DFT results

1. w-AlN, S–vacancy defect pair (S(N)–V(Al)), charge -1, spin 1/2, about C1 symmetry, nucleus: N with 4 Al at 1.88 to 1.90 Å, 2.89 Å from the atom with the most spin, the higher in isotropic coupling's size of 2 such: r2SCAN on HSE06 geometries quadrupolar coupling constant CQ for nitrogen-14 0.13 MHz, spin-up minus spin-down electron count in the atom's Voronoi cell 0.042 electrons
2. lattice diffusion of Ag in fcc Ir: PBEsol (remark: the same calculation in r2SCAN missed its lab check) Qd, including any defect formation 4.41 eV
3. amorphous In-Ga mixed oxide with a molar In-to-Ga ratio of 3:1, O atom (neighbours In at 2.05 Å (which has 5 O), In at 2.09 Å (5 O), In at 2.19 Å (5 O); 2.44 Å from the defect) at interstitial H (charge -1; as H on metal; nearest metals In at 1.8 Å, In at 1.9 Å, In at 2.9 Å, In at 3.2 Å and In at 3.3 Å): LAK ΔSCF on r2SCAN geometries (remark: not checked against measurements; a learned potential made the glass; usually not the lowest form at this charge; without the cell's charged background, about 0.2 eV higher per unit of positive charge) EB(O 1s) − ⟨EB(O 1s, defect-free film)⟩ -0.79 eV
4. 4H-SiC, vacancy–H defect pair (V(C)–H(i)), at the k site of C, total magnetic moment 1 μ_B for q = 0 and 0 μ_B for q = -1: r2SCAN (remark: such values missed their lab check) ΔE_rel at q = 0, initial geometry q = -1 0.48 eV, Huang–Rhys factor for lattice relaxation after the charge-state change -1 → 0, evaluated in charge state 0 11, effective phonon energy ħΩ in charge state 0, along the 0/-1 configuration coordinate 40 meV, ΔE_rel at q = -1, initial geometry q = 0 0.39 eV, Huang–Rhys factor for lattice relaxation after the charge-state change 0 → -1, evaluated in charge state -1 8.6, effective phonon energy ħΩ in charge state -1, along the 0/-1 configuration coordinate 39 meV
5. amorphous In-Zn oxide (In:Zn = 2:1), O atom (bonded to 3 In and 1 Zn at 2.06 to 2.25 Å), defect-free, quenched sample 8: r2SCAN (remark: such values missed their lab check; a learned potential made the glass) ¹⁷O quadrupole coupling constant (C_Q) 1.59 MHz, quadrupolar asymmetry parameter ηQ 0.66
6. homogeneous gas reaction in which Rh(CH2CHCH2)(CO)2 and SiCl(CH3)3 swap ligands to yield RhCl(CO)2 and Si(CH2CHCH2)(CH3)3: r2SCAN-D4//ωB97X-D3(BJ) (remark: not checked against measurements) 298 K reaction enthalpy 140.3 kJ/mol
7. the reaction CH3CH2OH* → CH2CH2OH* + H* on Mo(110) precovered with 2.7 CH2CHCH2 per nm², 1.12 nm² cell: r2SCAN+rVV10//rev-vdW-DF2 (remark: not checked against measurements) reaction energy E_rxn, non-interacting separate adsorbates -0.51 eV
8. the reaction C2H2* → CHC* + H* on Si/Ti-terminated C54-TiSi2(131) (axes a < b < c): r2SCAN+rVV10//rev-vdW-DF2 (remark: the same calculation in rev-vdW-DF2 missed its lab check) activation energy from the adsorbed reactant 1.48 eV, apparent activation energy relative to the gas-phase reactant -1.62 eV
9. Pca2₁ Hf0.5Zr0.5O2 with 6.25% Sr on cation sites, compensated by vacancies on 3.12% of O sites, ε = 0% (biaxial), (001) film, Hf15Zr15Sr2O62 SQS supercell, uniform P reversal, spacer and polar layers trading places: r2SCAN+rVV10 (remark: not checked against measurements) ferroelectric switching barrier 61.9 meV per formula unit, ΔE between final and initial polarization states, E_final − E_initial, with dopants kept on their original sites 53.8 meV per formula unit, Ps along c (ΔP/2) 41.3 μC/cm²
10. monoclinic HfO2 in P21/c, Nb–Sn defect pair (Nb(Hf)–Sn(Hf)), q = -2, S = 1/2, approximately C1 symmetry: HSE06 total hafnium spin population 0.04 electrons, total niobium spin population 0.77 electrons, total oxygen spin population 0.19 electrons, total tin spin population 0.00 electrons
11. oxygen vacancy (V_O) close to the interface between amorphous Al2O3 and amorphous SiO2, 0.9 Å into the amorphous SiO2 from interface 1, total charge 0, reaction: Si-Si + H2O → Si-OH + H-Si: r2SCAN+rVV10 + transition-state theory with a kT/h prefactor (remark: one path at one site in one model; an end point may not be fully relaxed; more than one step, with one saddle converged; not checked against measurements) lg(kf/s⁻¹), ZPE-corrected, at 125 °C -9.7, lg(kf/s⁻¹), ZPE-corrected, at 400 °C -0.2
12. single interstitial Au atom in a-ZrB2, initial guess: largest voids, structure relaxed, mean across sites: r2SCAN (remark: a learned potential made the glass) Bader charge of Au at the transition state of the easiest hop -1.05 e, Bader volume of Au at the transition state of the easiest hop 21.7 Å^3, on-site magnetic moment of gold at the saddle point of the lowest-activation-energy hop 0 μB, dNN(Au) at the saddle point of the lowest-barrier hop 2.09 Å
13. ZnGaInO4 in P2/m, Hf–O defect pair (Hf(In)–O(i)), cations ordered, In site, first shell of 6 O with mean distance 2.19 Å, m_tot = 1 μB at q = 0 and 0 μB at q = -1: r2SCAN (remark: one charge is never the lowest (negative U); such barriers missed their lab check, and real ones can be far lower) height of the crossing point above the initial-state minimum in the configuration coordinate diagram, electron capture at q = 0 0.18 eV, Marcus electron-capture barrier, q = 0 0.15 eV, Marcus barrier for hole capture in charge state -1 0.01 eV
14. Ni(CH3C(CH2)CH3)* → Ni* + CH3C(CH2)CH3* on the Al-terminated NiAl(100) surface: RPBE//rev-vdW-DF2 (remark: the barrier may be too low, as DFT didn't follow the whole path) activation energy from the adsorbed reactant 1.04 eV
15. alpha-quartz SiO2, C–vacancy defect pair (C(Si)–V(O)), spin-polarized, total moment 0 μB at charge state +2 and 1 μB at charge state +1, not the lowest-energy structure but a metastable one at charge state +1: HSE06 (remark: one charge is never the lowest (negative U); an unsure charge correction) (+2/+1) CTL above the VBM 4.46 eV, (+2/+1) CTL below the CBM 3.36 eV
16. initially clean Nb(110) after adsorption of 6.5 N atoms per nm², lateral cell area of 0.92 nm²: RPBE//r2SCAN+rVV10 (remark: a rebuilt layer, which a real surface needn't reach; r2SCAN+rVV10 missed its lab check on level shifts) E_vac − EF 3.94 eV, shift in work function (ΔΦ) caused by the surface modification -0.44 eV